Computed values

| Crystal | Space group | System | Method | Mean outward NN displacement Δr around the defect [angstrom] | Largest displacement magnitude among host-lattice atoms [angstrom] |
|---|---|---|---|---|---|
| ordered ZnS0.125Se0.875 | R3m | neutral Va(Zn) (site 8 of 8), simulation box of 48 atoms | r2SCAN | -0.079 | 0.097 |